When SnGe4S3Te2 (R3m) (+2.4% biaxial strain in the (0001) plane) is calculated with r²SCAN, the lattice constant a is 4.089 Å, the lattice constant c is 51.82 Å, the density is 5.051 g/cm³, the mean distance to the nearest neighbour is 2.709 Å, the shortest distance from S to its first shell of neighbours is 2.609 Å and the longest distance from S to its first shell of neighbours is 3.098 Å.

We ran PET-OMat-S (machine-learned potential) on tetragonal TaVPt2 (P4/mmm) and found that its lowest optical phonon at the zone centre (negative if imaginary) is 39.64 cm⁻¹.

We ran r²SCAN on TaNb2Cr2N5 (Imm2) and found that its longest distance from Cr to its first shell of neighbours is 2.146 Å.

When tetragonal SrPdAl3 (I4mm) is calculated with WC, the density of states within about 0.2 eV of the Fermi level is 0.453 states/eV per atom.

When monoclinic Sc4SbTe3S (Cm) is calculated with r²SCAN, the formation energy is -1.5 eV/atom.

When orthorhombic CeSi (Pnma) (-1.6% uniaxial strain parallel to [010]) is calculated with SevenNet-l3i5 (machine-learned potential), the energy relative to the unstrained cell is 1.112 meV/atom and the uniaxial stress, positive in tension is -0.963 GPa.

We ran r²SCAN+D3(BJ) on orthorhombic C2Cl3N (Cmc21) (P = 3 GPa) and found that its hole mass (harmonic mean over directions) is 1.732 m_e.

When orthorhombic CaTi2O4 (Cmcm) (strained +1.5% in shear between [100] and [001]) is calculated with WC, the density of states within about 0.4 eV of the Fermi level is 0.435 states/eV per atom.